Calculated properties

- tetragonal Cl4 Cu2 Zn1 (#111): PBEsol0 theoretical smallest direct gap 3.758 eV
- orthorhombic Mg1 O3 Zr1 (#74): hybrid DFT (HSE06) theoretical smallest direct gap 4.783 eV